Q: What does r2SCAN give for a (021) slab of orthorhombic Fe<sub>14</sub>CoAl (space group Cmmm, #65)?
A: The surface energy is 2.5 J/m2.

Task: estimate the the Boltzmann equation for a metal (r²SCAN, scaled by Ziman's formula, with PBEsol's spin-orbit correction) result for K2Pd2Sn (space group Immm) (spin-orbit: if heavy).
Answer: phonon-limited resistivity at 77 K by Ziman's formula in r2SCAN, with any correction for spin-orbit coupling 6.47 μΩ cm

Task: estimate the phonons at Γ and the response to a field (r²SCAN+U) result for monoclinic dipotassium tungstate (K<sub>2</sub>WO<sub>4</sub>) (space group C2/m, #12).
Answer: static permittivity, as AMSET was given it 7.2 and polar phonon's effective energy 27 meV

Q: What does r2SCAN give for Mg2SnSiP4 (space group I-4)?
A: The lattice thermal conductivity in its best direction at 300 K by the Boltzmann equation in r2SCAN is 17.04 W/(m K).